{"compound": "amorphous InGaZnO₄ with a low mass density of 5.53 g cm⁻³", "system": "Ga atom (neighbours O at 1.80, 1.81 and 1.91 Å; nearest metal Zn at 2.76 Å; 1.65 Å from the defect) with the most spin in its sphere at an O vacancy (charge +1; the missing O was bonded to 1 Ga and 2 Zn; nearest metals Ga at 1.6 Å, Zn at 1.9 Å, Ga at 3.0 Å, Zn at 3.2 Å and Ga at 3.7 Å)", "method": "LAK on r²SCAN geometries", "remark": "a learned potential made the glass; this form is never the stable one in HSE06", "s-projected atomic spin population (PAW sphere) [electrons]": 0.067, "p component of the local spin magnetization in the PAW sphere [electrons]": 0.089, "d-orbital spin population in the atom's PAW sphere [electrons]": 0.010}